Computed values

NaCo2As2 (space group I4/mmm) was studied in a learned potential, on slabs that it relaxed and DFT didn't, where its area-weighted surface energy of the Wulff shape (MLIP-relaxed slabs, no DFT relaxation) equals 0.82 J m⁻², its surface area share of the dominant form in the equilibrium morphology (slabs relaxed by ML potential, not DFT) equals 36 %, its equilibrium morphology flatness from MLFF-optimised slabs without DFT re-optimisation equals 2.49, its Wulff shape elongation (MLIP-relaxed slabs, no DFT relaxation) equals 1 and its equilibrium morphology sphericity (slabs optimised by ML potential, not by DFT) equals 0.83. O29 V12 (space group P1, no. 1) was studied in DFT-r2SCAN, where its cell volume per atom equals 11.7 A^3/atom. MgCdTe2 (space group I-42d) was studied in r2SCAN+rVV10, where its bulk modulus equals 40 GPa. Within DFT-r2SCAN, the Hg1 Nb3(001) surface (space group P4/nmm, no. 129) is found to have a surface energy σ of 0.72 J m⁻².